First-principles data

Na6CSe in R-3m was studied in AM05, where its energy of formation equals 0.18 eV per atom.
Hf2Zr2C3As in R-3m was studied in PET-MAD-S 1.6 (machine-learned potential), where its elastic constant C44 equals 144.8 GPa, its Poisson's ratio (Hill average) equals 0.213, its longitudinal speed of sound in a polycrystal equals 6.199 km/s, its transverse speed of sound in a polycrystal equals 3.741 km/s and its elastic Debye temperature equals 505.6 K.
Within LDA, In2Ag3Sn2 in C2/m is found to have a volume of 20.8 Å³ per atom.
Within PBEsol, CdZnS2 in P3m1 is found to have a lowest optical phonon at the zone centre (negative if imaginary) of 35.93 cm⁻¹.
Ga3NAs2 in P3m1 (under uniaxial strain of -1% in the [0001] direction) was studied in MACE-MPA-0 (machine-learned potential), where its energy relative to the unstrained cell equals 0.723 meV/atom and its uniaxial stress, positive in tension equals -1.191 GPa.
A sheet of Ga2SeS (+2% biaxial strain in its plane) was studied in PBE+SOC (remark: doubtful), where its hole mass (harmonic mean over directions) equals 2.824 m_e.
Within PBE, La2RuAlO6 in P4/mmm is found to have a volume of 11.8 Å³ per atom.
Ba3WO6 in R-3 was studied in PET-MAD-S 1.6+D3(BJ) (machine-learned potential), where its lowest optical phonon at the zone centre (negative if imaginary) equals 66.05 cm⁻¹.
AsSb3 in Cm (under biaxial strain of +1% in the (100) plane) was studied in rVV10, where its volume equals 31.7 Å³ per atom.
Within LDA, NbS2 in P-3m1 is found to have a lowest optical phonon at the zone centre (negative if imaginary) of 234.9 cm⁻¹.
Within PBE0@PBE, In9Ga3Se6TeS5 in P31m is found to have a calculated band gap of 1.95 eV.
A 2D sheet of CdBrI was studied in WC, where its calculated band gap equals 2.68 eV.